Calculated properties

Formula  Symmetry  Case  Method  Remark  Isotropic ¹⁷⁷Hf hyperfine coupling a [MHz]  Axial ¹⁷⁷Hf hyperfine coupling b (A∥ = a + 2b) [MHz]
monoclinic HfO<sub>2</sub>  -  Ca–Ti defect pair (Ca<sub>Hf</sub>–Ti<sub>Hf</sub>), charge -1, spin 1/2, about C1 symmetry, nucleus: Hf with 7 O at 2.04 to 2.21 Å, 2.17 Å from the atom with the most spin  r²SCAN on HSE06 geometries  this charge is never the stable one; the isotropic part lacks core polarization  -10.9  -0.53
HfZrO<sub>4</sub>  Pc  S substitutional on O, polar orthorhombic phase, Hf and Zr in alternate (001) planes, charge +3, spin 1/2, on the O site with 2 Hf and 1 Zr at a mean 2.11 Å, about C1 symmetry, nucleus: Hf with 7 O at 2.06 to 2.35 Å and 1 S at 2.97 Å, 2.97 Å from the atom with the most spin  r²SCAN on HSE06 geometries  this charge is never the stable one; the isotropic part lacks core polarization  9.22  1.22